Calculated properties

rocksalt titanium(IV) carbide ((110) plane strained biaxially by +0.8%) was studied in MEAM (force field), where its strain energy equals 2.094 meV atom⁻¹ and its mean in-plane stress (negative in compression) equals 3.847 GPa.

graphite (carbon) (P6₃/mmc) (uniaxial [112̄0] strain of -4.5%) was studied in r²SCAN+rVV10, where its strain energy equals 63.35 meV atom⁻¹ and its uniaxial stress (+ tensile, − compressive) equals -53.77 GPa.

Within PET-OMat-S+D3(BJ) (machine-learned potential), half-Heusler ScNiSb (F4̄3m) (uniaxial [001] strain of -1.2%) is found to have a strain energy of 1.596 meV atom⁻¹ and a uniaxial stress (+ tensile, − compressive) of -2.365 GPa.

Zr₂Ag (I4/mmm) ((001) plane strained biaxially by -0.75%) was studied in PET-OMat-S (machine-learned potential), where its strain energy equals 0.579 meV atom⁻¹ and its mean in-plane stress (negative in compression) equals -0.558 GPa.

Within PET-OMAD-S (machine-learned potential), Li₃Au (Fm3̄m) (uniaxial [001] strain of -3%) is found to have a strain energy of 0.397 meV atom⁻¹ and a uniaxial stress (+ tensile, − compressive) of -0.329 GPa.

B3N2As (I-4m2) (-2% uniaxial strain along [100]) was studied in PET-MAD-S 1.6+D3(BJ) (machine-learned potential), where its strain energy equals 4.082 meV atom⁻¹ and its uniaxial stress (+ tensile, − compressive) equals -7.759 GPa.

Within MS2, GaBAs₂ (P4̄m2) ((001) plane strained biaxially by +2.4%, remaining dimensions unchanged) is found to have a strain energy of 13.95 meV atom⁻¹ and a mean in-plane stress (negative in compression) of 5.023 GPa.

Cu3Au-type ScPt₃ (uniaxial [001] strain of +4.5%) was studied in PET-MAD-S 1.6 (machine-learned potential), where its strain energy equals 16.12 meV atom⁻¹ and its uniaxial stress (+ tensile, − compressive) equals 7.453 GPa.

Within PBEsol, A7 elemental antimony ((101̄0) plane strained biaxially by +2%) is found to have a strain energy of 5.116 meV atom⁻¹ and a mean in-plane stress (negative in compression) of 1.332 GPa.

B1 calcium monoselenide (+3% uniaxial deformation along [001], cell otherwise fixed) was studied in PBEsol, where its strain energy equals 6.926 meV atom⁻¹ and its uniaxial stress (+ tensile, − compressive) equals 2.986 GPa.

Within PET-MAD-S 1.6 (machine-learned potential), wurtzite ZnO (P63mc) (+1% biaxial strain in the (0001) plane, other dimensions held) is found to have a strain energy of 2.435 meV atom⁻¹ and a mean in-plane stress (negative in compression) of 3.244 GPa.

wurtzite carborundum ((112̄0) plane strained biaxially by -0.8%) was studied in PBE+D4, where its strain energy equals 2.384 meV atom⁻¹ and its mean in-plane stress (negative in compression) equals -4.533 GPa.